Relaxed structures from a DFT study of interstitial O near the interface of Al2O3 on Al0.25Ga0.75N(0001)

They can include metastable forms and reference structures, such as a clean host or a free molecule. Learned potentials proposed many of the starting structures, and made any amorphous part.

A periodic cell (Al71Ga56H4N75O80, charge -2), relaxed in HSE06:
286
Lattice="11.4785 0 0 -0.4415 11.47 0 -0.3357 -0.4538 23.5157" pbc="T T T"
N 3.488 0.874 0.008
N 5.573 3.167 0.009
N 7.844 5.485 0.04
N 8.724 2.38 0.127
N 2.532 3.983 0.107
N 10.957 4.784 0.096
N 0.801 10.079 0.057
N 0.362 1.665 0.18
N 4.709 6.278 0.19
N 6.923 8.584 0.17
N 3.947 9.317 0.245
N 6.525 0.148 0.287
N 1.736 7.076 0.268
N 10.045 7.833 0.305
N 9.124 10.901 0.304
Al 5.173 1.448 0.726
Ga 2.177 2.167 0.735
Ga 10.482 2.99 0.734
Ga 7.349 3.707 0.675
Al 8.278 0.69 0.849
Ga 4.322 4.451 0.768
Ga 1.229 5.246 0.797
Ga 9.574 5.988 0.801
Ga 6.539 6.754 0.773
Al 3.487 7.561 0.848
Ga 2.565 10.612 0.766
Ga 10.957 11.332 0.814
Ga 0.352 8.34 0.862
Ga 8.673 9.076 0.899
Al 5.666 9.823 0.858
N 7.391 3.714 2.642
N 8.226 0.627 2.701
N 5.166 1.385 2.658
N 2.145 2.158 2.699
N 10.517 2.958 2.662
N 4.32 4.477 2.716
N 1.258 5.297 2.729
N 9.609 5.996 2.734
N 6.513 6.792 2.71
N 3.397 7.552 2.726
N 5.653 9.873 2.735
N 2.546 10.658 2.718
N 10.945 11.364 2.747
N 0.385 8.294 2.794
N 8.727 9.064 2.807
Al 6.497 0.167 3.328
Al 3.438 0.925 3.344
Ga 8.726 2.432 3.296
Ga 5.652 3.186 3.338
Ga 0.343 1.702 3.386
Ga 2.552 3.965 3.352
Ga 10.96 4.735 3.362
Ga 7.827 5.488 3.353
Ga 4.753 6.271 3.356
Al 1.681 7.035 3.377
Ga 10.058 7.769 3.42
Ga 6.953 8.564 3.407
Ga 3.866 9.355 3.353
Ga 0.799 10.105 3.409
Ga 9.158 10.869 3.393
N 6.501 0.156 5.222
N 8.758 2.341 5.166
N 3.401 0.889 5.254
N 0.291 1.736 5.332
N 5.658 3.208 5.279
N 2.564 3.962 5.295
N 11.012 4.722 5.265
N 7.766 5.574 5.261
N 4.785 6.311 5.308
N 1.678 7.043 5.269
N 3.84 9.38 5.299
N 0.824 10.117 5.346
N 9.187 10.797 5.336
N 10.027 7.79 5.355
N 6.984 8.566 5.352
Ga 8.288 0.653 5.88
Ga 5.183 1.435 5.898
Ga 4.338 4.489 5.9
Ga 1.24 5.249 5.931
Al 6.527 6.805 5.901
Ga 3.429 7.578 5.92
Ga 0.328 8.306 5.938
Al 8.748 9.056 5.938
Ga 5.633 9.867 5.915
Al 2.55 10.625 5.924
Ga 11.389 -0.069 5.967
Ga 2.079 2.186 5.957
Al 10.42 3.019 6.028
Ga 7.494 3.728 5.978
Ga 9.581 5.879 6.003
O 9.178 3.994 6.871
N 8.319 0.788 7.843
N 4.204 4.517 7.839
N 6.523 6.837 7.794
N 8.756 9.151 7.837
N 2.584 10.589 7.827
N -0.013 -0.089 7.931
N 5.158 1.428 7.854
N 2.132 2.194 7.94
N 1.244 5.236 7.917
N 3.441 7.629 7.876
N 0.367 8.316 7.892
N 5.604 9.905 7.867
N 10.732 2.8 8.031
N 7.192 3.725 7.994
N 9.628 6.123 7.957
Al 8.806 2.653 8.301
Ga 7.827 5.513 8.446
Ga 4.761 6.294 8.408
Ga 6.974 8.635 8.429
Ga 6.554 0.242 8.478
Ga 3.434 0.89 8.51
Ga 5.498 3.228 8.494
Al 2.535 3.967 8.476
Ga 10.886 4.698 8.475
Ga 1.682 7.042 8.498
Ga 10.066 7.856 8.53
Al 3.881 9.381 8.465
Ga 0.834 10.07 8.535
Ga 9.204 10.955 8.478
Al 0.447 1.609 8.61
N 8.784 2.531 10.273
N 4.768 6.279 10.34
N 5.552 3.264 10.439
N 2.635 3.981 10.401
N 7.802 5.558 10.424
N 6.947 8.711 10.375
N 3.872 9.418 10.37
N 9.228 10.914 10.444
N 6.492 0.222 10.461
N 3.392 0.876 10.495
N 10.876 4.724 10.488
N 1.699 7.029 10.49
N 10.069 7.802 10.487
N 0.87 10.038 10.514
N 0.353 1.644 10.561
Ga 7.391 3.723 10.859
Ga 1.219 5.203 10.887
Ga 6.508 6.877 10.943
Ga 8.316 0.765 10.991
Ga 5.14 1.501 11.043
Al 10.472 2.936 10.971
Al 4.359 4.57 11
Ga 3.5 7.6 10.961
Ga 8.75 9.143 10.993
Al 5.614 9.926 10.976
Ga 2.117 2.221 11.077
Ga 9.535 6.025 11.138
Ga 0.35 8.259 11.148
Al 2.567 10.596 11.112
Ga -0.043 -0.19 11.192
H 8.386 0.855 12.54
O 7.333 3.379 12.733
O 1.159 4.977 12.733
O 6.589 7.358 12.72
O 5.335 9.916 12.725
O 10.423 2.968 12.84
O 4.712 4.76 12.772
O 3.868 7.485 12.777
O 9.055 8.987 12.832
O 4.757 1.991 12.881
O 2.594 10.785 12.918
O 1.909 2.415 13.009
O 8.999 6.138 13.002
O -0.236 10.706 13.005
O 0.239 7.875 13.065
Al 8.15 7.66 13.534
Al 5.702 3.382 13.608
Al 0.53 3.519 13.631
Al 8.773 2.839 13.693
Al 5.318 8.296 13.68
Al 3.984 6.046 13.8
Al 0.832 6.363 13.78
Al 4.171 10.737 13.832
Al 10.571 9.186 13.936
Al 3.349 2.148 14.001
Al 1.148 11.14 14.187
O 8.698 1.285 14.624
O -0.377 5.4 14.62
O 2.403 6.17 14.66
O 5.561 0.379 14.832
Al 9.321 5.711 14.766
O 6.966 8.562 14.754
O 4.154 3.517 14.861
O 5.101 6.782 14.914
O 4.242 9.302 14.863
O 3.117 0.675 15.011
O 9.018 3.955 15.012
O 9.58 7.614 14.995
O 0.451 0.799 15.054
O 6.683 2.905 15.086
O 0.77 9.652 15.14
O 9.494 10.194 15.123
Al 10.176 0.446 15.243
Al 7.056 1.088 15.43
O 0.816 3.351 15.38
O 7.519 5.847 15.536
Al 8.022 9.532 15.83
Al 6.511 7.237 15.996
Al 7.511 4.129 16.163
Al -0.132 4.734 16.314
Al 4.527 0.738 16.358
Al 2.351 6.325 16.429
O 7.285 11.001 16.4
Al 0.552 1.923 16.544
Al 4.029 9.012 16.548
Al 4.371 3.842 16.593
O 2.514 8.079 16.738
O 10.319 1.267 16.773
O 9.739 5.686 16.823
Al 0.996 9.103 16.777
O 0.75 6.096 16.914
Al 9.639 7.466 16.901
O 6.165 1.322 17.039
O 7.984 8.172 16.982
O 3.831 2.249 17.147
O 5.944 4.401 17.239
O 5.311 7.937 17.219
O 3.285 5.1 17.289
O 10.816 8.757 17.301
O 3.962 10.641 17.297
O -0.207 3.397 17.54
O 8.501 3.686 17.648
Al 7.177 0.267 17.921
Al 9.621 2.371 17.94
O 1.504 1.312 17.987
O 1.575 9.795 18.361
Al 9.083 5.231 18.547
O 8.497 1.092 18.639
Al 3.284 2.227 18.827
O 9.728 7.115 18.863
Al 5.067 7.573 18.939
Al 10.281 9.184 18.978
Al 1.525 -0.095 19.093
Al 5.896 4.536 19.06
O 5.908 10.691 19.081
O 2.108 3.579 19.198
Al 2.934 5.204 19.238
O 8.686 10.006 19.197
Al 4.086 10.556 19.208
O -0.629 10.903 19.18
Al 0.281 3.354 19.321
O 4.653 5.911 19.296
O 3.744 8.72 19.257
O 1.7 6.55 19.363
O 3.399 0.51 19.456
O 10.562 2.048 19.47
O 4.787 3.188 19.531
O 10.648 4.833 19.473
Al 1.95 8.354 19.524
Al 9.852 0.376 19.551
O 7.538 5.107 19.565
Al -0.176 6.558 19.674
Al 7.114 9.586 19.712
O 6.493 8 19.797
O 0.131 8.409 19.943
O 1.585 -0.359 21.01
O 6.716 2 21.195
O 0.549 3.522 21.199
O 3.051 5.016 21.162
O 3.98 10.517 21.18
O 9.286 0.509 21.271
O 2.051 8.58 21.339
O 3.395 2.183 21.403
Al 5.226 2.844 21.431
O 5.794 4.673 21.4
O 10.814 6.271 21.436
O 8.938 3.753 21.456
Al 7.593 5.034 21.516
O 7.241 9.659 21.478
Al 3.177 0.36 21.555
O 8.019 6.834 21.587
O 4.82 7.546 21.584
O 10.027 9.18 21.592
Al 0.478 9.506 21.631
Al 2.238 3.539 21.749
Al 10.594 4.452 21.711
Al 8.329 2.025 21.759
Al 4.467 5.799 21.847
Al 6.625 7.98 21.753
Al 3.67 8.91 21.904
Al 9.631 7.443 22.002
Al 8.753 10.376 22.009
H 0.033 1.178 22.677
H 6.198 -0.329 22.78
H 1.368 6.657 22.766

A periodic cell (Al71Ga56H4N75O79), relaxed in r2SCAN:
285
Lattice="11.4785 0 0 -0.4415 11.47 0 -0.3357 -0.4538 23.5157" pbc="T T T"
N 3.51 0.884 0.011
N 5.578 3.196 0.078
N 2.516 4.001 0.114
N 10.938 4.774 0.123
N 7.824 5.488 0.097
N 0.813 10.075 0.051
N 0.374 1.662 0.184
N 8.72 2.4 0.2
N 4.698 6.302 0.199
N 6.917 8.604 0.175
N 6.553 0.175 0.324
N 1.73 7.07 0.275
N 10.041 7.825 0.318
N 3.954 9.331 0.251
N 9.133 10.903 0.315
Al 5.189 1.468 0.736
Ga 2.2 2.175 0.71
Ga 10.493 2.974 0.762
Ga 7.348 3.717 0.759
Ga 4.3 4.482 0.77
Ga 1.203 5.247 0.812
Ga 9.559 5.985 0.814
Ga 6.519 6.782 0.782
Al 3.475 7.581 0.846
Ga 0.352 8.341 0.843
Ga 2.573 10.623 0.752
Ga 10.972 11.319 0.794
Al 8.312 0.698 0.895
Ga 8.668 9.074 0.887
Al 5.669 9.852 0.862
N 5.196 1.412 2.677
N 2.216 2.163 2.687
N 10.635 2.885 2.702
N 4.21 4.551 2.718
N 6.455 6.894 2.726
N 3.364 7.584 2.732
N 5.653 9.944 2.749
N 2.562 10.672 2.713
N 10.984 11.331 2.74
N 8.316 0.551 2.751
N 7.174 3.936 2.801
N 1.175 5.303 2.764
N 9.588 5.986 2.764
N 0.385 8.293 2.784
N 8.728 9.021 2.802
Al 3.48 0.92 3.335
Ga 0.482 1.636 3.34
Ga 5.473 3.232 3.343
Ga 2.484 3.993 3.344
Ga 3.876 9.378 3.347
Al 6.546 0.229 3.355
Ga 10.889 4.691 3.385
Ga 7.786 5.66 3.383
Ga 4.715 6.316 3.356
Al 1.66 7.035 3.373
Ga 10.078 7.766 3.383
Ga 6.928 8.635 3.41
Ga 0.837 10.084 3.392
Ga 9.223 10.771 3.388
Ga 9.125 2.072 3.625
N 7.881 3.296 3.965
N 6.568 0.241 5.252
N 3.424 0.89 5.251
N 0.379 1.677 5.305
N 5.457 3.269 5.292
N 2.47 3.99 5.298
N 10.865 4.662 5.347
N 7.752 5.713 5.328
N 4.754 6.354 5.315
N 1.642 7.03 5.274
N 10.036 7.819 5.333
N 3.851 9.41 5.3
N 0.851 10.104 5.338
N 9.222 10.775 5.341
N 6.971 8.625 5.36
Ga 7.265 3.861 5.71
Ga 8.398 0.73 5.878
Ga 5.185 1.459 5.899
Ga 4.218 4.569 5.908
Ga 9.566 6.02 5.921
Al 6.47 6.897 5.929
Ga 3.4 7.613 5.916
Ga 0.337 8.321 5.939
Al 8.733 9.064 5.938
Ga 5.642 9.931 5.918
Al 2.561 10.637 5.927
Ga 2.137 2.189 5.951
Al 10.584 2.893 5.951
Ga 1.168 5.258 5.952
Ga -0.502 11.352 5.957
N 7.446 3.699 7.715
N 5.162 1.456 7.849
N 10.508 2.894 7.838
N 4.246 4.524 7.844
N 6.506 6.837 7.81
N 8.75 9.094 7.832
N 2.567 10.618 7.827
N -0.048 -0.055 7.915
N 8.305 0.709 7.854
N 2.063 2.233 7.927
N 1.235 5.231 7.927
N 9.611 6.013 7.86
N 3.415 7.644 7.871
N 0.339 8.32 7.888
N 5.582 9.897 7.866
Al 8.741 2.46 8.402
Ga 5.633 3.257 8.383
Ga 7.822 5.524 8.413
Ga 4.738 6.323 8.421
Ga 6.957 8.638 8.448
Ga 6.514 0.211 8.481
Ga 3.403 0.929 8.512
Al 0.34 1.678 8.542
Al 2.561 3.978 8.486
Ga 10.896 4.723 8.498
Ga 1.669 7.06 8.509
Ga 10.052 7.792 8.509
Al 3.855 9.394 8.473
Ga 0.813 10.094 8.539
Ga 9.203 10.884 8.488
N 8.771 2.489 10.294
N 5.609 3.287 10.334
N 4.76 6.294 10.336
N 2.649 3.986 10.392
N 7.804 5.539 10.377
N 6.937 8.71 10.379
N 3.856 9.426 10.37
N 9.215 10.892 10.437
N 6.469 0.219 10.452
N 3.37 0.898 10.481
N 0.301 1.686 10.486
N 10.872 4.699 10.466
N 1.689 7.036 10.483
N 10.058 7.764 10.454
N 0.852 10.05 10.504
Ga 7.404 3.725 10.896
Ga 1.23 5.206 10.887
Ga 6.502 6.871 10.944
Ga 8.286 0.707 11.034
Ga 5.13 1.531 11.007
Al 10.45 2.935 11.026
Al 4.384 4.571 10.969
Ga 3.49 7.61 10.977
Ga 8.746 9.117 10.998
Al 5.598 9.922 10.986
Ga 2.083 2.236 11.063
Ga 0.336 8.261 11.146
Al 2.554 10.608 11.113
Ga -0.061 -0.179 11.183
Ga 9.53 6.01 11.154
H 8.348 0.757 12.568
O 7.338 3.372 12.731
O 4.744 4.769 12.733
O 1.158 4.993 12.715
O 6.601 7.337 12.716
O 5.346 9.908 12.727
O 4.737 2.037 12.831
O 3.871 7.484 12.78
O 9.068 8.965 12.82
O 10.402 2.976 12.854
O 2.595 10.789 12.91
O 1.868 2.426 12.983
O 9.003 6.106 12.991
O 0.234 7.88 13.048
O -0.245 10.73 12.987
Al 8.16 7.644 13.546
Al 5.695 3.397 13.612
Al 8.758 2.844 13.734
Al 0.508 3.565 13.662
Al 5.327 8.287 13.691
Al 3.989 6.03 13.794
Al 0.835 6.375 13.781
Al 4.174 10.729 13.827
Al 10.575 9.193 13.946
Al 3.322 2.174 13.975
Al 1.142 11.163 14.185
O 8.687 1.275 14.616
O -0.366 5.349 14.59
O 2.406 6.17 14.649
O 6.968 8.556 14.748
O 5.542 0.404 14.808
O 4.145 3.551 14.83
Al 9.333 5.698 14.783
O 5.105 6.766 14.911
O 4.25 9.303 14.864
O 3.094 0.705 14.995
O 9.029 3.945 15.041
O 9.602 7.596 14.979
O 0.436 0.805 15.053
O 6.688 2.912 15.07
O 0.753 9.656 15.121
O 9.477 10.191 15.117
Al 10.165 0.445 15.255
Al 7.043 1.086 15.429
O 0.857 3.354 15.395
O 7.526 5.845 15.512
Al 8.003 9.541 15.841
Al 6.512 7.228 16.003
Al 7.501 4.134 16.171
Al 4.508 0.76 16.349
Al -0.117 4.74 16.326
Al 2.353 6.355 16.418
O 7.264 11.008 16.406
Al 0.554 1.928 16.549
Al 4.348 3.872 16.574
Al 4.032 9.031 16.555
O 2.514 8.104 16.73
O 10.307 1.279 16.779
O 9.744 5.688 16.814
Al 0.991 9.121 16.772
O 0.734 6.147 16.869
Al 9.652 7.471 16.903
O 6.151 1.344 17.031
O 7.989 8.165 16.975
O 3.817 2.277 17.125
O 5.931 4.424 17.218
O 5.313 7.944 17.215
O 3.265 5.119 17.285
O 10.807 8.782 17.299
O 3.95 10.666 17.291
O -0.205 3.408 17.546
O 8.486 3.699 17.659
Al 7.16 0.292 17.929
O 1.511 1.319 17.986
Al 9.608 2.382 17.95
O 1.569 9.811 18.363
Al 9.074 5.245 18.554
O 8.482 1.108 18.654
Al 3.275 2.237 18.808
O 9.723 7.118 18.863
Al 5.069 7.577 18.937
Al 5.89 4.541 19.041
Al 10.274 9.206 18.978
Al 1.518 -0.082 19.102
O 5.898 10.706 19.083
O 2.106 3.588 19.209
Al 2.924 5.22 19.239
O 3.744 8.728 19.249
O 8.678 10.023 19.206
Al 4.081 10.57 19.21
O -0.636 10.922 19.195
Al 0.274 3.363 19.332
O 4.649 5.913 19.297
O 1.685 6.558 19.35
O 3.401 0.532 19.471
O 10.555 2.061 19.479
O 4.795 3.185 19.528
O 10.637 4.839 19.487
Al 1.948 8.362 19.518
Al 9.84 0.395 19.571
O 7.524 5.112 19.576
Al -0.184 6.568 19.689
Al 7.103 9.601 19.715
O 6.5 8.005 19.797
O 0.123 8.423 19.948
O 1.588 -0.348 21.021
O 0.538 3.522 21.214
O 3.035 5.039 21.168
O 3.986 10.525 21.183
O 9.283 0.529 21.303
O 6.699 1.98 21.252
O 2.054 8.58 21.338
O 3.408 2.208 21.437
Al 5.22 2.856 21.427
O 5.781 4.674 21.431
Al 3.19 0.375 21.547
O 8.918 3.756 21.487
Al 7.575 5.034 21.523
O 10.813 6.272 21.455
O 7.229 9.673 21.486
O 8.007 6.827 21.61
O 4.819 7.555 21.585
O 10.016 9.18 21.607
Al 0.478 9.507 21.619
Al 10.582 4.45 21.722
Al 6.619 7.989 21.749
Al 8.317 2.032 21.805
Al 2.23 3.556 21.75
Al 4.457 5.813 21.851
Al 3.673 8.92 21.902
Al 9.623 7.444 22.009
Al 8.746 10.383 22.016
H 0.04 1.181 22.678
H 6.252 -0.284 22.813
H 1.361 6.629 22.77
